[transition-state theory on PBEsol with r2SCAN+rVV10's prefactor] single Co adatom on the Cu(100) surface alloy with 25 at.% Si in the outermost layer (remark: not checked against measurements; the adatom is metastable, as it's lower once it enters or rearranges the surface; the added element's arrangement is assumed): hopping rate per path in the easiest direction at 25 °C = 8.5e-11 s⁻¹, hopping rate per path in the easiest direction at 100 °C = 3.2e-06 s⁻¹, hopping rate per path in the easiest direction at 250 °C = 0.53 s⁻¹, hopping rate per path in the easiest direction at 400 °C = 410 s⁻¹
[transition-state theory on RPBE with PBEsol's prefactor] single Ru adatom on the Mo(110) surface alloy with 25 at.% Mn in the outermost layer (remark: not checked against measurements; the added element's arrangement is assumed): hopping rate per path in the easiest direction at 25 °C = 22 s⁻¹, hopping rate per path in the easiest direction at 100 °C = 3600 s⁻¹, hopping rate per path in the easiest direction at 250 °C = 1.2e+06 s⁻¹, hopping rate per path in the easiest direction at 400 °C = 2.9e+07 s⁻¹
[transition-state theory on RPBE with PBEsol's prefactor] a single Ru adatom on Ru(0001) with Mg in a quarter of its top layer (remark: not checked against measurements; the added element's arrangement is assumed): hopping rate per path in the easiest direction at 25 °C = 4.3e-17 s⁻¹, hopping rate per path in the easiest direction at 100 °C = 2.9e-11 s⁻¹, hopping rate per path in the easiest direction at 250 °C = 0.00013 s⁻¹, hopping rate per path in the easiest direction at 400 °C = 0.61 s⁻¹
[transition-state theory on PBEsol with r2SCAN+rVV10's prefactor] single W adatom on W(110) with 25% of the surface-layer atoms replaced by Mg (remark: not checked against measurements; the added element's arrangement is assumed): hopping rate per path in the easiest direction at 25 °C = 1.5e-35 s⁻¹, hopping rate per path in the easiest direction at 100 °C = 5.6e-26 s⁻¹, hopping rate per path in the easiest direction at 250 °C = 4.5e-15 s⁻¹, hopping rate per path in the easiest direction at 400 °C = 5e-09 s⁻¹